DFT results

Within DFT-PBEsol, cubic Si3N4 (+1.6% (110) biaxial strain) (remark: doubtful) is found to have a m_h* (harmonic average over directions) of 0.755 m0.